DFT results

According to GGA-PBEsol, a neutral Fe vacancy (site 1 of 2) in UFe8Al4 in C2/m (26-atom cell) (remark: doubtful) has an average outward displacement of the defect's nearest neighbors of -0.038 Å and a largest host-atom relaxation distance of 0.109 Å.
According to r²SCAN, a (110)-oriented film of BiRu2Sc (film thickness ~9 Å) has a calculated bandgap energy of 0.00 eV.
According to r²SCAN+SOC, a (010)-oriented surface of Al4RhIr in No. 12 (slab thickness = 5.4 Å) has an electron work function of 4.75 eV.
At the HSE06 level, a (100)-oriented surface of HgTl2GeTe4 in No. 121 (slab thickness = 4.2 Å) shows a surface formation energy of 0.17 J m-2.
According to HSE06, the Co_Cu defect (12-fold site) in Al6Cu7 in No. 166 (1 in every 28 substituted) has an average DOS within approximately ±0.4 eV of the Fermi level of 0.259 states/eV per atom.
According to r²SCAN, a (010)-oriented surface of Au3Sb2 in No. 72 (slab thickness = 5.7 Å) has an electron work function of 4.65 eV.
According to GGA-PBEsol, a (001)-oriented surface of PtU in No. 63 (slab thickness = 9.9 Å) has a magnetic moment of 0.68 μ_B/atom.
According to rVV10, the P_N defect (next to 6 Sc) in Sc3ZrN4 in No. 221 (1 in every 16 substituted) has an average DOS within approximately ±0.4 eV of the Fermi level of 0.163 states/eV per atom.
At the BEEF-vdW level, a (010)-oriented film of Pd5Fe (film thickness ~11 Å) shows an average DOS within approximately ±0.2 eV of the Fermi level of 0.976 states/eV per atom, a DOS spin polarization near E_F of -34.52 % and a largest local spin magnetic moment μ_spin of 3.289 Bohr magnetons.
According to r²SCAN, a (010)-oriented surface of Ba6O5F in No. 12 (slab thickness = 17.4 Å) has a surface formation energy of 0.93 J m-2.
According to mBEEF, the Ge_O defect (site 4 of 5) in monoclinic VInO4 in No. 12 (1 in every 16 substituted) (remark: doubtful: it includes the strain energy of another functional's geometry) has a substitutional energy of 4.37 eV.
According to HSEsol, a (100)-oriented surface of AlGa3La in No. 107 (slab thickness = 4.5 Å) has a calculated bandgap energy of 0.00 eV.
According to GGA-PBEsol, Ni2Nb5MnTa4 in No. 12 has a bulk modulus K of 205 GPa.
At the r²SCAN level, Ni2Co2Fe in No. 107 shows an E_f of -0.03 eV/atom.
At the r²SCAN level, a (001)-oriented surface of AuRa2O3 in No. 71 (slab thickness = 20.1 Å) (remark: doubtful) shows a surface formation energy of 0.52 J m-2.
According to HSE06, a (001)-oriented surface of SnCdGe2O6 in No. 15 (slab thickness = 10.5 Å) has a calculated min. direct gap of 2.698 eV.